DFT results

When SrRh2B2N (I4/mmm) is calculated with optB88-vdW, the formation enthalpy is -0.83 eV atom⁻¹.
We ran MS0 on W3TiC2Si2 (No. 156) and found that its formation enthalpy is -0.03 eV atom⁻¹.
When KHgBiBr3Cl3 (No. 1) is calculated with r2SCAN+D4 (remark: doubtful: it includes the strain energy of another functional's geometry), the formation enthalpy is -1.25 eV atom⁻¹.
We ran r2SCAN on La2AgAu (No. 166) and found that its formation enthalpy is -0.43 eV atom⁻¹.